Task: estimate the PBEsol ΔSCF on r2SCAN+rVV10 geometries result for a surface Mo atom (bonded to 2 O and 10 Mo, and to Cl of the adsorbate; 1.1 Å below the adsorbate-free surface's top heavy atom; one of 2 alike) beside the adsorbed product of the step TiCl4 → TiCl3* + Cl* on O-covered Mo(110) (0.50 ML, threefold sites, 2×1) (surface coverage 0.89 nm⁻²) (remark: its lab check passed, but had no case like this; the product may have lower forms).
Answer: Mo 3d5/2 core-level binding energy relative to EF (calibrated against one experimental peak) 228.29 eV and Mo 3d5/2 binding energy shift relative to the substrate peak 0.39 eV